Simulation summary

Task: estimate the PBEsol result for tetragonal Al$_{3}$P$_{2}$As (I$\bar{4}$m2).
Answer: energy of formation -0.52 eV/atom

Task: estimate the PBE result for tetragonal LiLaSi$_{3}$ (I4mm).
Answer: energy of formation -0.34 eV/atom

Q: What does PET-OMat-S (machine-learned potential) give for AuAg2Pd (P-6m2)?
A: The energy of formation is -0.06 eV/atom.

Q: What does r²SCAN+rVV10 give for trigonal ordered In$_{0.5}$Al$_{0.5}$P (P3m1) (remark: doubtful: it includes the strain energy of another functional's geometry)?
A: The energy of formation is -0.50 eV/atom.

Q: What does PET-OMAD-S (machine-learned potential) give for cubic AuZn$_{3}$ (Fm$\bar{3}$m)?
A: The energy of formation is -0.12 eV/atom.
When AuZn3 (Pm-3n) is measured, the formation enthalpy is -93.8 kJ/mol, or -0.243 eV/atom (298 K).

Task: estimate the PBEsol result for cubic ordered Al$_{0.75}$In$_{0.25}$P (P$\bar{4}$3m).
Answer: energy of formation -0.47 eV/atom

Task: estimate the PBEsol result for cubic ordered ZnSe$_{0.75}$S$_{0.25}$ (P$\bar{4}$3m).
Answer: energy of formation -0.70 eV/atom

Task: estimate the PBEsol result for rhombohedral WTiC (R3m).
Answer: energy of formation -0.43 eV/atom

Task: estimate the LDA result for tetragonal HgAg$_{2}$I$_{4}$ (P$\bar{4}$2m).
Answer: energy of formation -0.64 eV/atom

Q: What does PBEsol give for hexagonal YCaGeH (P$\bar{6}$m2)?
A: The energy of formation is -0.51 eV/atom.

Q: What does r²SCAN give for monoclinic NbLaSe$_{4}$ (C2/c)?
A: The energy of formation is -1.39 eV/atom.

Task: estimate the LDA result for cubic CuLi$_{2}$Ge (F$\bar{4}$3m).
Answer: energy of formation -0.38 eV/atom

Task: estimate the r²SCAN result for cubic AlCuAu (F$\bar{4}$3m).
Answer: energy of formation -0.10 eV/atom

Q: What does LDA give for antiperovskite InSc$_{3}$N?
A: The energy of formation is -1.37 eV/atom.

Q: What does rSCAN give for LaAl2Ge2 (P-3m1) (remark: doubtful: it includes the strain energy of another functional's geometry)?
A: The energy of formation is -0.56 eV/atom.

Q: What does PBEsol give for tetragonal VGeSi (I4mm)?
A: The energy of formation is -0.35 eV/atom.